DFT results

TaC [Fm-3m], free-standing 0.22 nm thick (100) film, 1 atomic layer, 300 K, current along [011] by RPBE on rescaled r2SCAN geometries (remark: not checked against measurements) -> ballistic electrical conductance per unit width with a rigid -0.2 eV shift of the Fermi level 2.08 G₀/nm, ballistic electrical conductance per unit width with a rigid -0.1 eV shift of the Fermi level 1.89 G₀/nm, ballistic electrical conductance per unit width with a rigid +0.1 eV shift of the Fermi level 1.74 G₀/nm, ballistic electrical conductance per unit width with a rigid +0.2 eV shift of the Fermi level 1.84 G₀/nm
Al3Os2 [I4/mmm], substrate-free layer, 1.76 nm thick, parallel to the (110) plane, 8-monolayer film, J ∥ [1-1-1], 300 K by PBEsol + non-self-consistent spin-orbit coupling on rescaled r2SCAN geometries (remark: not checked against measurements) -> ballistic-limit G/W 6.35 G₀/nm, G_ballistic/A 0.280 ×10¹⁵ S/m², conductance per unit cross section relative to bulk in the ballistic limit 0.972, ratio of electrical conductivity to that of the bulk for a common constant relaxation time 0.543
NbAs [I41md], substrate-free layer, 1.13 nm thick, parallel to the (112) plane, asymmetric slab of 10 atomic layers, ordered H adlayer of 3.2 atoms/nm² on the Nb-terminated top surface, T = 300 K, transport along [11-1] by RPBE on rescaled r2SCAN geometries (remark: not checked against measurements; functionals differ widely on its moments; a lower magnetic state may have been missed) -> ballistic electrical conductance per unit width with a rigid -0.2 eV shift of the Fermi level 1.74 G₀/nm, ballistic electrical conductance per unit width with a rigid -0.1 eV shift of the Fermi level 2.48 G₀/nm, ballistic electrical conductance per unit width with a rigid +0.1 eV shift of the Fermi level 2.24 G₀/nm, ballistic electrical conductance per unit width with a rigid +0.2 eV shift of the Fermi level 2.90 G₀/nm
Os [P63/mmc], substrate-free layer, 1.08 nm thick, parallel to the (0001) plane, slab of 5 atomic layers, ordered Cl adlayer (7.7 atoms/nm²) on the top surface, 300 K, transport along [11-20] by PBEsol + non-self-consistent spin-orbit coupling on rescaled r2SCAN geometries (remark: not checked against measurements; the adsorbed atoms are so close that they probably repel and overlap) -> ballistic-limit G/W 14.4 G₀/nm, G_ballistic/A 1.04 ×10¹⁵ S/m², conductance per unit cross section relative to bulk in the ballistic limit 0.918, ratio of electrical conductivity to that of the bulk for a common constant relaxation time 0.586, ballistic conductance normalised by that of the bare film for the same transport direction 0.687
AlSc [Pm-3m], substrate-free layer, 0.48 nm thick, parallel to the (110) plane, 2-monolayer film, J ∥ [1-10], 300 K by PBEsol on rescaled r2SCAN geometries (remark: not checked against measurements) -> ballistic electrical conductance per unit width with a rigid -0.2 eV shift of the Fermi level 3.63 G₀/nm, ballistic electrical conductance per unit width with a rigid -0.1 eV shift of the Fermi level 4.17 G₀/nm, ballistic electrical conductance per unit width with a rigid +0.1 eV shift of the Fermi level 4.12 G₀/nm, ballistic electrical conductance per unit width with a rigid +0.2 eV shift of the Fermi level 3.56 G₀/nm
IrAl [Pm-3m], free-standing 5.08 nm thick (110) film, 24 atomic layers, 300 K, current along [1-10] by r2SCAN meta-GGA (remark: not checked against measurements) -> ballistic electrical conductance per unit width with a rigid -0.2 eV shift of the Fermi level 15.6 G₀/nm, ballistic electrical conductance per unit width with a rigid -0.1 eV shift of the Fermi level 16.7 G₀/nm, ballistic electrical conductance per unit width with a rigid +0.1 eV shift of the Fermi level 17.3 G₀/nm, ballistic electrical conductance per unit width with a rigid +0.2 eV shift of the Fermi level 20.1 G₀/nm
Re [P63/mmc], substrate-free layer, 0.67 nm thick, parallel to the (0001) plane, 3-monolayer film, J ∥ [1-100], 300 K by PBEsol + non-self-consistent spin-orbit coupling on rescaled r2SCAN geometries (remark: not checked against measurements) -> ballistic electrical conductance per unit width with a rigid -0.2 eV shift of the Fermi level 13.1 G₀/nm, ballistic electrical conductance per unit width with a rigid -0.1 eV shift of the Fermi level 14.1 G₀/nm, ballistic electrical conductance per unit width with a rigid +0.1 eV shift of the Fermi level 14.2 G₀/nm, ballistic electrical conductance per unit width with a rigid +0.2 eV shift of the Fermi level 13.1 G₀/nm
Pt2Si [I4/mmm], substrate-free layer, 0.66 nm thick, parallel to the (101) plane, 6-atomic-layer slab, both surfaces Pt-terminated, unrelaxed spacing of 0.82 Å to the subsurface Si layer, T = 300 K, transport along [010] by PBEsol + non-self-consistent spin-orbit coupling on rescaled r2SCAN geometries (remark: not checked against measurements) -> ballistic electrical conductance per unit width with a rigid -0.2 eV shift of the Fermi level 3.94 G₀/nm, ballistic electrical conductance per unit width with a rigid -0.1 eV shift of the Fermi level 4.00 G₀/nm, ballistic electrical conductance per unit width with a rigid +0.1 eV shift of the Fermi level 4.28 G₀/nm, ballistic electrical conductance per unit width with a rigid +0.2 eV shift of the Fermi level 4.58 G₀/nm
IrAl3 [P63/mmc], substrate-free layer, 1.49 nm thick, parallel to the (11-20) plane, 7-monolayer film, J ∥ [0001], 300 K by PBEsol on rescaled r2SCAN geometries (remark: not checked against measurements) -> ballistic electrical conductance per unit width with a rigid -0.2 eV shift of the Fermi level 4.34 G₀/nm, ballistic electrical conductance per unit width with a rigid -0.1 eV shift of the Fermi level 4.27 G₀/nm, ballistic electrical conductance per unit width with a rigid +0.1 eV shift of the Fermi level 4.43 G₀/nm, ballistic electrical conductance per unit width with a rigid +0.2 eV shift of the Fermi level 4.99 G₀/nm
WSi2 [I4/mmm], free-standing 1.14 nm thick (110) film, 5 atomic layers, with 5.6 Cl atoms/nm² adsorbed in an ordered layer on the top face, 300 K, current along [1-10] by PBEsol on rescaled r2SCAN geometries (remark: not checked against measurements) -> ballistic electrical conductance per unit width with a rigid -0.2 eV shift of the Fermi level 5.30 G₀/nm, ballistic electrical conductance per unit width with a rigid -0.1 eV shift of the Fermi level 6.26 G₀/nm, ballistic electrical conductance per unit width with a rigid +0.1 eV shift of the Fermi level 5.91 G₀/nm, ballistic electrical conductance per unit width with a rigid +0.2 eV shift of the Fermi level 6.19 G₀/nm
NbP [I41md], substrate-free layer, 1.84 nm thick, parallel to the (100) plane, 11-monolayer film, J ∥ [001], 300 K by PBEsol + non-self-consistent spin-orbit coupling on rescaled r2SCAN geometries (remark: not checked against measurements; functionals differ widely on its moments; very sensitive to the Fermi level) -> ballistic electrical conductance per unit width with a rigid -0.2 eV shift of the Fermi level 2.21 G₀/nm, ballistic electrical conductance per unit width with a rigid -0.1 eV shift of the Fermi level 2.27 G₀/nm, ballistic electrical conductance per unit width with a rigid +0.1 eV shift of the Fermi level 2.54 G₀/nm, ballistic electrical conductance per unit width with a rigid +0.2 eV shift of the Fermi level 3.57 G₀/nm
PtAl2 [Fm-3m], free-standing 1.88 nm thick (110) film, 9 atomic layers, 300 K, current along [1-10] by PBEsol + non-self-consistent spin-orbit coupling on rescaled r2SCAN geometries (remark: not checked against measurements) -> ballistic-limit G/W 14.7 G₀/nm, G_ballistic/A 0.607 ×10¹⁵ S/m², conductance per unit cross section relative to bulk in the ballistic limit 0.709, ratio of electrical conductivity to that of the bulk for a common constant relaxation time 0.501